| formula | symmetry | case | theory | remark | result |
|---|---|---|---|---|---|
| H2NbO6Ta | R3 | - | DFT-PBEsol | - | hole eff. mass (directional harmonic avg.) 0.890 m_e |
| Cd2ZnS3 | I-4m2 | +2% uniaxial strain along [100] | DFT (LDA) | - | hole eff. mass (directional harmonic avg.) 0.320 m_e; ΔE vs. the undeformed cell 1.767 meV/atom; uniaxial stress (tension positive) 1.288 GPa |
| BN4ScY2 | Pmm2 | - | DFT-PBE | doubtful: the gap is so narrow that the bands may be inverted | hole eff. mass (directional harmonic avg.) 0.247 m_e |
| Cd4MgS6Zn | P3m1 | (10-10)-plane biaxial strain: +2.4%, cell clamped out of plane | DFT-PBEsol | - | hole eff. mass (directional harmonic avg.) 0.427 m_e; ΔE vs. the undeformed cell 10.41 meV/atom; average in-plane stress (tensile positive) 3.074 GPa |
| ordered Cd0.8Hg0.2Te | Imm2 | +1.5% strain along [100], no Poisson relaxation | DFT-r2SCAN | - | hole eff. mass (directional harmonic avg.) 0.160 m_e; ΔE vs. the undeformed cell 1.288 meV/atom; uniaxial stress (tension positive) 0.924 GPa |
| Mg5ZnO6 | Cmmm | at 5 GPa | optB88-vdW | - | hole eff. mass (directional harmonic avg.) 0.838 m_e |
| CN2TeZn6 | Pmn21 | +1.2% biaxial strain parallel to (100) | DFT-PBE | - | hole eff. mass (directional harmonic avg.) 0.387 m_e; ΔE vs. the undeformed cell 1.001 meV/atom; average in-plane stress (tensile positive) 0.668 GPa |
| Ba2CaMoO6 | Fm-3m | +1.5% biaxial strain parallel to (001) | SCAN | doubtful | hole eff. mass (directional harmonic avg.) 1.870 m_e |
| BiO4Sb | Cmmm | +1.6% biaxial strain parallel to (001) | DFT (LDA) | - | hole eff. mass (directional harmonic avg.) 0.699 m_e; ΔE vs. the undeformed cell 5.607 meV/atom; average in-plane stress (tensile positive) 3.872 GPa |
| ordered Sc0.5In0.5N | P4/mmm | [001] axis strained uniaxially by +1.5% | DFT-PBE | - | hole eff. mass (directional harmonic avg.) 0.528 m_e; ΔE vs. the undeformed cell 1.601 meV/atom; uniaxial stress (tension positive) 2.873 GPa |
| Cl4Hf | P2/c | - | DFT-PBE | doubtful | hole eff. mass (directional harmonic avg.) 1.883 m_e |
| spinel CdCr2S4 | Fd-3m | +1.5% biaxial strain parallel to (001) | DFT-PBE | doubtful | hole eff. mass (directional harmonic avg.) 1.787 m_e |
| stannite-type Cu2Se4SiZn | - | - | PBEsol+U | - | hole eff. mass (directional harmonic avg.) 0.253 m_e |
| Pb2HfSnO6 | P4/mmm | - | DFT-PBE | doubtful | hole eff. mass (directional harmonic avg.) 0.510 m_e |
| Li5AlN2Te | P4/mmm | - | rSCAN | - | hole eff. mass (directional harmonic avg.) 0.598 m_e |
| ordered Ga0.75Al0.25N | Amm2 | [010] axis strained uniaxially by +2% | DFT-r2SCAN | - | hole eff. mass (directional harmonic avg.) 0.467 m_e; ΔE vs. the undeformed cell 4.016 meV/atom; uniaxial stress (tension positive) 5.758 GPa |
| SSeW | - | 2D sheet, uniaxial strain of +1% in the sheet plane, transverse to the shortest primitive vector | GFN1-xTB (tight binding) | - | hole eff. mass (directional harmonic avg.) 0.747 m_e; ΔE vs. the undeformed cell 1.011 meV/atom; uniaxial stress as force per unit width (positive for tension) 1.057 N/m |
| monoclinic AlNbO4 | C2/m | - | DFT-PBE | doubtful | hole eff. mass (directional harmonic avg.) 2.946 m_e |
| GeSi3O8 | Cmmm | -1.5% biaxial strain in the (001) plane | DFT-PBE | - | hole eff. mass (directional harmonic avg.) 1.245 m_e |
| CaO3Ti | Pm-3m | at the lattice parameters of CaZrO3 | DFT-PBE | doubtful | hole eff. mass (directional harmonic avg.) 1.341 m_e |
| Cd4Mg2Se3Te3 | P3m1 | - | DFT-r2SCAN | doubtful: the differences between the cells may be largely numerical noise or rounding | hole eff. mass (directional harmonic avg.) 0.343 m_e |
| BrCaCl | P2/m | +1.2% biaxial strain parallel to (001) | PBE+D3(BJ) | doubtful | hole eff. mass (directional harmonic avg.) 1.512 m_e |
| MoS2Se2W | P3m1 | (0001)-plane biaxial strain: -3.6%, cell clamped out of plane | optB88-vdW | doubtful: the gap is so narrow that the bands may be inverted | hole eff. mass (directional harmonic avg.) 0.858 m_e |
| half-Heusler TiPtGe | F-43m | -0.8% biaxial strain in the (001) plane | PBE+SOC | - | hole eff. mass (directional harmonic avg.) 0.682 m_e |